DFT results

amorphous phase of In-Ga-Zn-O with 2:3:1 cation stoichiometry, Ga atom (bonded to 4 O; 2.61 Å from the defect) at interstitial H (charge +1; as a hydroxyl; nearest metals Ga at 2.3 Å, Ga at 2.6 Å, In at 2.6 Å, In at 3.0 Å and Ga at 3.0 Å); HSE06 on r2SCAN geometries (remark: such values missed their lab check; a learned potential made the glass); ⁷¹Ga quadrupolar coupling constant C_Q: 9.3 MHz
amorphous Ga-Zn oxide (Ga:Zn = 5:1), Ga atom (bonded to 6 O; 3.56 Å from the defect) at interstitial H (charge -1; as H on metal; nearest metals Zn at 1.7 Å, Ga at 1.7 Å, Zn at 2.5 Å, Ga at 2.9 Å and Ga at 3.1 Å); LAK on r2SCAN geometries (remark: such values missed their lab check; a learned potential made the glass; usually not the lowest form at this charge); ⁷¹Ga quadrupolar coupling constant C_Q: 21.4 MHz
amorphous In-Ga-O with In:Ga = 1:5, Ga atom (bonded to 4 O; 2.81 Å from the defect) at interstitial H (charge +1; as a hydroxyl; nearest metals Ga at 2.5 Å, Ga at 2.6 Å, In at 2.8 Å, Ga at 2.8 Å and Ga at 2.8 Å); DFT (r2SCAN) (remark: such values missed their lab check; a learned potential made the glass; includes a lasting rearrangement of the glass); ⁷¹Ga quadrupolar coupling constant C_Q: 18.1 MHz; asymmetry parameter η of the electric field gradient tensor: 0.78
amorphous phase of In-Ga-Zn-O with 1:4:1 cation stoichiometry, Ga atom (bonded to 4 O; 3.94 Å from the defect) at interstitial H (charge +1; as a hydroxyl; nearest metals Ga at 2.4 Å, In at 2.7 Å, Ga at 3.0 Å, Zn at 3.1 Å and Ga at 3.4 Å); DFT (r2SCAN) (remark: such values missed their lab check; a learned potential made the glass); ⁷¹Ga quadrupolar coupling constant C_Q: 17.1 MHz; asymmetry parameter η of the electric field gradient tensor: 0.79
amorphous In-Ga-O with In:Ga = 1:2, Ga atom (bonded to 4 O; 3.16 Å from the defect) at interstitial H (charge +1; as a hydroxyl; nearest metals Ga at 2.4 Å, In at 2.6 Å, Ga at 3.1 Å, Ga at 3.2 Å and In at 3.2 Å); DFT (r2SCAN) (remark: such values missed their lab check; a learned potential made the glass; includes a lasting rearrangement of the glass); ⁷¹Ga quadrupolar coupling constant C_Q: 13.8 MHz; asymmetry parameter η of the electric field gradient tensor: 0.33
amorphous Ga2O3, Ga atom (bonded to 4 O; 3.74 Å from the defect) at interstitial H (charge +1; as a hydroxyl; nearest metals Ga at 2.5 Å, Ga at 2.5 Å, Ga at 2.8 Å, Ga at 2.9 Å and Ga at 3.2 Å); DFT (r2SCAN) (remark: such values missed their lab check; a learned potential made the glass; includes a lasting rearrangement of the glass; the sign means little, as η is near 1); ⁷¹Ga quadrupolar coupling constant C_Q: 21.3 MHz; asymmetry parameter η of the electric field gradient tensor: 0.99
amorphous Ga-Zn-O with Ga:Zn = 2:1, Ga atom (bonded to 4 O; 2.81 Å from the defect) at an O vacancy (charge 0; the missing O was bonded to 3 Ga; nearest metals Ga at 1.4 Å, Ga at 1.5 Å, Ga at 2.8 Å, Ga at 3.4 Å and Ga at 3.6 Å); HSE06 on r2SCAN geometries (remark: such values missed their lab check; a learned potential made the glass; includes a lasting rearrangement of the glass); ⁷¹Ga quadrupolar coupling constant C_Q: 17.6 MHz
amorphous phase of In-Ga-Zn-O with 3:2:1 cation stoichiometry, Ga atom (with a share of the trapped electrons; neighbours O at 1.94, 2.00, 2.05 and 2.10 Å; nearest metal In at 2.64 Å; 1.66 Å from the defect) at an O vacancy with one H 2.9 Å away (charge -1; as H on metal; the missing O was bonded to 1 In, 1 Ga and 2 Zn; the metals nearest to the vacant site are Ga at 1.7 Å, In at 1.9 Å, Zn at 2.2 Å, Zn at 2.3 Å and In at 3.6 Å); DFT (r2SCAN) (remark: such values missed their lab check; a learned potential made the glass; it may ionize in a larger cell; metals trap two of the electrons, and in HSE06 such forms are almost never as stable as charge +1); ⁷¹Ga quadrupolar coupling constant C_Q: -11.7 MHz; asymmetry parameter η of the electric field gradient tensor: 0.41